Sr$_{6}$GeSiN$_{6}$ (space group R$\bar{3}$), no spin
functional: DFT-r2SCAN
cell volume per atom: 18.5 A^3/atom